r²SCAN run on monoclinic Li₂TcO₃ in C2/m, #12 finished: maximum magnetic moment on an individual atom = 1.20 μB, magnetic polarization J = 0.00 T, energy gain of the FM state over the most stable alternative spin configuration = -294 meV per magnetic atom